We ran HSE06 ΔSCF on r2SCAN geometries on a Zn atom (neighbours O at 1.94, 1.95, 1.95 and 2.06 Å; nearest metal Ga at 3.10 Å; 2.58 Å from the defect) at interstitial H (charge +1; as a hydroxyl; nearest metals Zn at 2.5 Å, In at 2.5 Å, Ga at 2.5 Å, Zn at 2.6 Å and In at 2.7 Å) in amorphous phase of In-Ga-Zn-O with 1:3:2 cation stoichiometry (remark: not checked against measurements; a learned potential made the glass; without the cell's charged background, about 0.2 eV higher per unit of positive charge) and found that its core-level Zn 2p binding-energy shift (relative to its element's mean in the defect-free film) is 0.22 eV. When the surface reaction SiHCl(a) → SiCl(a) + H(a) on the Si termination of hexagonal MoSi2(10-11) is calculated with r2SCAN+rVV10//rev-vdW-DF2 (remark: not checked against measurements), the reaction energy (each species adsorbed separately) is -0.57 eV. We ran ωB97M-V/SMD//B3LYP-D4 on the third transition state in the aqueous cleavage of the Ge-H bond of GeH(SiH3)(OH)-H (a cluster model of SiGe) by OH⁻ (3 further explicit waters, etchant at 1 mol/L, associative path; at this point: H transfer) and found that its intrinsic atomic orbital charge on the central Ge is 0.98 e and its intrinsic atomic orbital charge on the leaving H is -0.49 e. When the third intermediate in the aqueous cleavage of the Si-N bond of SiF3-N(SiH3)2 (a cluster model of silicon nitride) by H2SO4 (3 further explicit waters, etchant at 1 mol/L, its parts already together, associative path; at this point: adduct) is calculated with ωB97M-V/SMD//B3LYP-D4, the Si-N Wiberg bond order (bond to the leaving group) is 0.45, the intrinsic atomic orbital charge on the central Si is 2.00 e, the intrinsic atomic orbital charge on the leaving N is -1.10 e and the Si-O Wiberg bond order (new bond) is 0.71.